First-principles data

Task: estimate the GGA-PBEsol result for RbCsO [R3m].
Answer: enthalpy of formation -1.0 eV/atom

Task: estimate the r2SCAN+rVV10 result for substitutional Li (Li_C) in rhombohedral graphite (C) (1 in 64).
Answer: cell parameter a 2.460 Å

Task: estimate the MACE-MPA-0 (machine-learned potential) result for BaLaAu2Zn2 [P-3m1].
Answer: C44 19.35 GPa and Voigt-Reuss-Hill Poisson ratio ν_VRH 0.323

Q: What does GGA-PBEsol give for a neutral Ag monovacancy (V_Ag) (site 1 of 2) in Ag3SiTe4 [Pmn21] (32-atom cell, from the pure elements)?
A: The energy of formation is 0.7 eV.

Task: estimate the v2-sregTM result for the (100) surface of V2HfMoO8 [Cmm2] (9.8 Å film).
Answer: electronic DOS in a window of about ±0.2 eV centered on the Fermi energy 0.207 states/eV per atom, spin polarization near the Fermi level 78.19 % and maximum spin magnetic moment on a single atom 1.727 Bohr magnetons

Task: estimate the HSE06 hybrid DFT result for Ga on the Al site (Ga_Al) (site 6 of 7) in Al7InP2As6 [Pm] (1 in 14) (remark: doubtful: it includes the strain energy of another functional's geometry).
Answer: substitutional energy 0.4 eV

Task: estimate the DFT-LDA result for PdCsBr3(1 1 0) [C2/c] (12.7 Å film) (remark: doubtful: it includes the strain energy of another functional's geometry).
Answer: γ_surf 0.2 J m⁻²

Q: What does PET-OMat-S (machine-learned potential) give for a neutral Se vacancy (next to 2 Ba, 1 Ca and 3 Sr) in BaSr2CaSe4 [P2/m] (32-atom cell, from the pure elements)?
A: The energy of formation is 4.3 eV.